Computed values

With DFT-PBEsol, we obtain for monoclinic Li<sub>4</sub>La<sub>4</sub>Si<sub>5</sub>Ge (space group Cm) a mean distance from Ge to its 3 nearest neighbours of 2.487 Å and a mean distance from Si to its 3 nearest neighbours of 2.537 Å.

Calculations on the neutral H interstitial in fcc palladium (27-atom cell, from the pure elements) with DFT (r2SCAN) (remark: doubtful: it includes the strain energy of another functional's geometry) yield a defect formation energy of 0.01 eV.

With DFT (r2SCAN), we obtain for a neutral native Zr interstitial in tetragonal Zr<sub>2</sub>Fe (space group I4/mcm) (24-atom cell) a density of states within about 0.4 eV of the Fermi level of 0.948 states/eV per atom.

With PBE+D3(BJ), we obtain for NbMoS4 (space group C2/m) an energy of formation of -1.09 eV per atom.

Calculations on a neutral native Al interstitial in tetragonal GaAl<sub>6</sub>Sb<sub>7</sub> (space group I-4m2) (28-atom cell, from the pure elements) with PW91 (remark: doubtful: it includes the strain energy of another functional's geometry) yield a defect formation energy of 2.33 eV.

With revPBE, we obtain for a neutral Sb vacancy in Al2AsSb (space group P3m1) (36-atom cell, from the pure elements) (remark: doubtful: it includes the strain energy of another functional's geometry) a defect formation energy of 2.46 eV.

Calculations on the (110) surface plane of bcc elemental iron (space group Im-3m) (8.0 Å film) with EAM (force field) yield a surface energy of 1.65 J/m². In the lab, Fe (Im-3m) shows a mean surface energy of 1.95 J/m².

Calculations on a two-dimensional structure of monoclinic In<sub>6</sub>TeSe<sub>2</sub>S<sub>3</sub> (space group Cm) (2 layers) with PBE+D3(BJ) (remark: doubtful) yield an electron affinity of 4.95 eV.

Calculations on tetragonal Nb<sub>2</sub>W<sub>3</sub> (space group I4/mmm) with DFT (LDA) yield a density of states within about 0.4 eV of the Fermi level of 0.556 states/eV per atom.

Calculations on the (100) surface plane of orthorhombic SnSi<sub>2</sub>C<sub>3</sub> (space group Imm2) (9.7 Å film) with rSCAN (remark: doubtful: it includes the strain energy of another functional's geometry) yield a surface energy of 2.47 J/m².

Calculations on the (100) surface plane of t-hafnium(IV) oxide (7.2 Å film) with WC yield an electron affinity of 2.17 eV. As measured, HfO2 (phase not stated) has an electron affinity of 2.7 eV.

With PBE+D3(BJ)+SOC, we obtain for a two-dimensional structure of rhombohedral Sb<sub>2</sub>SeTe<sub>2</sub> (space group R3m) (2 layers) (remark: doubtful) an ionization potential of 5.23 eV.

Calculations on a neutral missing Se atom (site 2 of 2) in rhombohedral Mn<sub>6</sub>TeSe<sub>5</sub> (space group R32) (24-atom cell, from the pure elements) with DFT-PBE yield a defect formation energy of 3.09 eV.

With HSE06@PBE, we obtain for hexagonal MoSeTe (space group P-6m2) a calculated widest gap near the Fermi level of 0.957 eV and a calculated gap between filled and empty levels of 0.957 eV.

Calculations on a Sb substitutional on Ge (site 2 of 2) in monoclinic Ge<sub>3</sub>SiO<sub>8</sub> (space group C2) (1 in 6) with DFT-PBEsol yield a net spin moment of the cell of 1 μB and a largest spin moment on one atom of 0.211 μB.

Calculations on trigonal Al<sub>5</sub>GaN<sub>4</sub>AsP (space group P3) with DFT-PBEsol yield a density of 3.700 g/cm³, a mean distance to the nearest neighbour of 1.980 Å, a lattice constant a of 5.880 Å, a lattice constant c of 5.494 Å, a mean distance from As to its 4 nearest neighbours of 2.353 Å and a mean distance from P to its 4 nearest neighbours of 2.275 Å.

Calculations on a (0001)-oriented film of Ga (elemental gallium) (about 12 Å thick, with In for the outermost Ga) with r²SCAN+D4 (remark: doubtful) yield a density of states within about 0.2 eV of the Fermi level of 0.524 states/eV per atom.

With DFT-PBE, we obtain for the (101) surface plane of tetragonal MoNi (space group P4/mmm) (6.4 Å film) a density of states within about 0.2 eV of the Fermi level of 1.042 states/eV per atom.

With r²SCAN+rVV10, we obtain for the (11-20) surface plane of trigonal ScAl<sub>3</sub>N<sub>4</sub> (space group P3m1) (8.0 Å film) an electron affinity of 2.23 eV.

With MEAM (force field), we obtain for the (11-20) surface plane of hexagonal MnFe<sub>3</sub> (space group P-6m2) (7.3 Å film) a surface energy of 2.15 J/m².

With HSE06@PBE, we obtain for a N substitutional on O (site 1 of 5) in monoclinic In<sub>2</sub>GeSiO<sub>7</sub> (space group Cm) (1 in 21) (remark: doubtful: differences from other cells or methods may come from unequal k-meshes, smearings or other settings) a largest spin moment on one atom of 0.304 μB.

With SCAN, we obtain for a Ge substitutional on As (site 2 of 3) in a sheet of Si<sub>2</sub>AsP (11.1% Ge) a calculated widest gap near the Fermi level of 1.584 eV and a calculated gap between filled and empty levels of 0.000 eV.

Calculations on the (110) surface plane of B2 WMo (13.3 Å film) with DFT-PBE yield a work function of 4.67 eV.

Calculations on the (010) surface plane of monoclinic HfZrSi<sub>2</sub> (space group P2<sub>1</sub>/m) (5.7 Å film) with PW91 (remark: doubtful: it includes the strain energy of another functional's geometry) yield a surface energy of 1.83 J/m².

With HSE06@PBE, we obtain for a two-dimensional structure of 1T-SnSSe (3 layers) (remark: doubtful) an electron affinity of 5.56 eV.

With DFT-PBEsol, we obtain for a two-dimensional structure of Ga<sub>2</sub>SeS a lattice constant a of 3.681 Å, a lattice constant b of 9.787 Å, a mean distance to the nearest neighbour of 2.396 Å, a height between the outermost atoms of 3.107 Å and a mean distance from Ga to its 4 nearest neighbours of 2.428 Å.

Calculations on the (11-20) surface of Cd2SeTe (space group P3m1) (4.5 Å film) with DFT-PBE yield a mean distance to the nearest neighbour of 2.650 Å, a distance between the film's outermost nuclei of 2.994 Å and a shortest distance between two atoms of 2.600 Å.

With DFT (r2SCAN), we obtain for a sheet of Bi2Sb4Te5Se4 an energy of mixing from Bi2Sb4Te9 and Bi2Sb4Se9 as such sheets of 11.78 meV/atom.

Calculations on a neutral missing O atom (next to 1 Cd, 1 Mg and 2 Sn) in monoclinic Mg<sub>2</sub>CdSnO<sub>4</sub> (space group Pm) (32-atom cell, from the pure elements) with rev-vdW-DF2 yield a defect formation energy of 3.31 eV.

Calculations on a neutral missing Al atom in monoclinic Sc<sub>3</sub>AlN<sub>4</sub> (space group C2/m) (32-atom cell, from the pure elements) with MACE-MPA-0+D3(BJ) (machine-learned potential) yield a defect formation energy of 6.88 eV.

With DFT-PBEsol, we obtain for HgPb2Sn (space group Cm) a volume of 27.5 Å³ per atom.

With DFT-PBE, we obtain for monoclinic PbGe<sub>5</sub> (space group C2/m) an energy of formation of 0.15 eV per atom.